DFT results

Task: estimate the r²SCAN+rVV10 result for the Zr2Ni2Sn (100) surface in P42/mnm (7.0 Å thick).
Answer: workfunction 3.76 eV

Q: What does r2SCAN meta-GGA give for HfRh2Al5 in I4/mmm?
A: The unit-cell parameter a is 4.062 Å and the cell parameter along the c axis is 14.84 Å.

Q: What does r2SCAN meta-GGA give for In_Sr (10-fold site) in palmierite-type Sr3V2O8 (dopant: In, 8.33%)?
A: The total magnetization of the cell is 1 μ_B and the maximum local spin moment is 0.274 μ_B.

Task: estimate the HSE06 hybrid DFT result for Ni2Cu in C2/c (remark: doubtful: the cells may be in different spin or electronic states, so their differences needn't come from the stated change).
Answer: magnetization M 0.59 μB per atom

Q: What does BEEF-vdW give for a (100) film of CrCo5 (about 7 Å thick ({110} on the underlying cubic axes), with Rh for the outermost Co) (remark: doubtful)?
A: The magnetization M is 0.59 μB per atom.

Task: estimate the DD-r²SCANH result for AgBO2 in C2/c.
Answer: calculated VBM–CBM gap 4.30 eV

Q: What does SOGGA give for V2MnBr6 in C2/m (remark: not the ground state)?
A: The maximum local spin moment is 4.425 μ_B.

Task: estimate the HSE06 hybrid DFT result for V_Se⁰ in Zn4S2SeTe in Pmm2 (32-atom supercell).
Answer: calculated max. energy gap near E_F 2.135 eV and calculated occupied-unoccupied gap 2.135 eV

Task: estimate the r2SCAN meta-GGA result for Ta substituting for Nb (5-fold site) in Ba2Nb5O9 in P4/mmm (1 in 10).
Answer: unit-cell parameter a 4.176 Å, cell parameter along the c axis 12.24 Å, average distance from the impurity site to the 5 nearest atoms 2.085 Å and change in average atomic volume -0.156 %

Task: estimate the vdW-DF2 result for Au_Pt in FePtPdCu in I-4m2 (substitution level 1/8).
Answer: DOS near E_F (about ±0.4 eV) 0.657 states/eV per atom, spin polarisation in the vicinity of the Fermi level -54.65 %, total magnetization of the cell 29.43 μ_B and maximum local spin moment 3.024 μ_B

Task: estimate the r2SCAN meta-GGA result for the SrCaAg (110) surface in C2/m (12.1 Å thick).
Answer: workfunction 2.50 eV

Task: estimate the rev-vdW-DF2 result for Al2SnSi3O11 in P1 (remark: doubtful).
Answer: m_h* (harmonic average over directions) 3.741 mₑ

Q: What does r²SCAN+SOC give for the ZrAuGa (11-20) surface in P63mc (8.7 Å thick)?
A: The DOS near E_F (about ±0.2 eV) is 0.709 states/eV per atom.

Q: What does MS-B86bl give for a thin film exposing the (001) face of Ba2LaO3 (thickness ≈ 12 Å, indices referred to the ordered cell, Ca substituted for the outermost Ba)?
A: The DOS near E_F (about ±0.2 eV) is 0.355 states/eV per atom.

Task: estimate the DFT (PBEsol) result for Nb4MoGe3 in I4/mcm.
Answer: lowest optical-branch frequency at the BZ center (negative for an imaginary mode) 94.84 1/cm

Task: estimate the DFT (PBEsol) result for a thin film exposing the (111) face of DyAl3 (≈7-Å-thick layer).
Answer: DOS near E_F (about ±0.2 eV) 2.150 states/eV per atom and maximum local spin moment 4.799 μ_B